bare TiN(100) + 11.2 O/nm², recoil ejection of O from the surface, kick along the outward normal to the O atom, which has 2 O-Ti bonds to the surface and is outermost, 0.71 nm² cell at 0 K
functional: r2SCAN molecular dynamics
remark: not checked against measurements; from the kinematics of one elastic head-on hit from behind, so not a sputtering threshold
minimum He ion energy to give the threshold recoil: 15.3 eV
minimum Ne ion energy to give the threshold recoil: 9.91 eV
minimum Ar ion energy to give the threshold recoil: 12.0 eV
minimum Kr ion energy to give the threshold recoil: 18.2 eV
minimum Xe ion energy to give the threshold recoil: 25.2 eV
minimum electron energy to give the threshold recoil: 66.9 keV

AlN(10-10) with every top-layer Al capped by one F and every top-layer N capped by one H, recoil ejection of F from the surface, kick along the outward normal to the F atom, which has 1 F-Al bond to the surface and is outermost, 0.93 nm² cell at 0 K
functional: r2SCAN molecular dynamics
remark: not checked against measurements; from the kinematics of one elastic head-on hit from behind, so not a sputtering threshold
minimum He ion energy to give the threshold recoil: 13.6 eV
minimum Ne ion energy to give the threshold recoil: 7.85 eV
minimum Ar ion energy to give the threshold recoil: 8.97 eV
minimum Kr ion energy to give the threshold recoil: 13.0 eV
minimum Xe ion energy to give the threshold recoil: 17.8 eV
minimum electron energy to give the threshold recoil: 63.9 keV